First-principles data

| compound | space group | case | theory | remark | result | lab value |
|---|---|---|---|---|---|---|
| chalcopyrite zinc silicon arsenide | - | - | HSE06 | - | computed largest energy gap near the Fermi level 1.826 eV; computed occupied-unoccupied gap 1.826 eV | band gap = 1.7 eV (chalcopyrite, 298 K) |
| monoclinic CaAl$_2$O$_4$ (monocalcium aluminate) | P2$_1$/m | hydrogen-for-oxygen substitution (site 3 of 4), 12.5% H-doped | evGW0@r2SCAN | - | computed largest energy gap near the Fermi level 5.288 eV | - |
| tetragonal Rb$_2$MnF$_5$ | P4/mmm | - | HISS | doubtful | computed largest energy gap near the Fermi level 5.454 eV | - |
| tetragonal SrCuTeF | P4/nmm | - | MGGAC | - | computed largest energy gap near the Fermi level 2.145 eV; computed occupied-unoccupied gap 2.145 eV | - |
| tetragonal MgBeSi$_2$As$_4$ | I-4 | neutral magnesium on the beryllium site, periodic cell with 64 atoms | evGW0@r2SCAN | - | computed largest energy gap near the Fermi level 1.652 eV; computed occupied-unoccupied gap 1.652 eV | - |
| monoclinic YSc$_4$AlN$_6$ | Cm | - | r2SCAN0 | - | computed largest energy gap near the Fermi level 2.229 eV; computed occupied-unoccupied gap 2.229 eV | - |
| cubic Cs$_2$LiYI$_6$ | Fm-3m | - | r2SCAN | - | computed largest energy gap near the Fermi level 3.443 eV; computed occupied-unoccupied gap 3.443 eV | - |
| K2AcBiSe4 | P2/m | neutral Cu interstitial, 32-atom cell | HSE06 | - | computed largest energy gap near the Fermi level 2.320 eV; computed occupied-unoccupied gap 0.000 eV | - |
| hexagonal Ga$_2$O$_3$ (gallium oxide) | P6$_3$/mmc | germanium-for-gallium substitution (6-fold site), 1 of 16 replaced | r2SCAN | - | computed largest energy gap near the Fermi level 2.498 eV; computed occupied-unoccupied gap 0.000 eV | undoped Ga2O3 (C2/m): band gap = 4.8 eV (approximate) |
| Ti3Si4C7 | R3m | - | HSEsol | - | computed largest energy gap near the Fermi level 1.488 eV; computed occupied-unoccupied gap 1.488 eV | - |
| triclinic ordered MoS$_{0.5}$Se$_{0.75}$Te$_{0.75}$ | P1 | - | TASK | - | computed largest energy gap near the Fermi level 0.946 eV; computed occupied-unoccupied gap 0.946 eV | - |
| CsNa2Bi | R-3m | neutral Ar interstitial, 32-atom cell | r2SCAN+D4 | - | computed largest energy gap near the Fermi level 0.441 eV; computed occupied-unoccupied gap 0.441 eV | - |
| tetragonal Cd$_3$Se$_2$Te | I-4m2 | neutral interstitial cadmium, periodic cell with 30 atoms | HSE06 | - | computed largest energy gap near the Fermi level 0.960 eV; computed occupied-unoccupied gap 0.358 eV | - |
| tetragonal ordered In$_{0.4}$Ga$_{0.2}$Al$_{0.4}$As | I-4m2 | - | MGGAC | - | computed largest energy gap near the Fermi level 1.923 eV; computed occupied-unoccupied gap 1.923 eV | - |
| Ca3SnF2 | Cmcm | Cd substituting for Ca (4-fold site), 1 in 12 | PBEsol+D3 | - | computed largest energy gap near the Fermi level 0.420 eV; computed occupied-unoccupied gap 0.420 eV | - |
| tetragonal SrPdF$_4$ | I4/mcm | potassium-for-strontium substitution, 1 of 4 replaced | r2SCAN | - | computed largest energy gap near the Fermi level 1.616 eV; computed occupied-unoccupied gap 0.000 eV | - |